DFT results

Zn₆Ca₂Si₃ (space group P6̄2m, hexagonal) / DFT (r2SCAN) / K_0 73 GPa
CoLa₂Ge₂ (space group C2/m, monoclinic) / DFT (r2SCAN) / K_0 67 GPa
BaCo₃C₄O₁₂ (space group R3, rhombohedral) / r2SCAN+U / K_0 89 GPa
KDyC₂O₆ (space group C2/c, monoclinic) / DFT (r2SCAN) / K_0 64 GPa
Y2BeO4 (space group Pnma) / DFT (r2SCAN) / K_0 118 GPa
HfBeSi (space group P63/mmc) / DFT (r2SCAN) / K_0 153 GPa
MoScC₂ (space group R3̄m, rhombohedral) / DFT (r2SCAN) / K_0 257 GPa
Zn₂Rh₂Y (space group P4/mbm, tetragonal) / DFT (r2SCAN) / K_0 141 GPa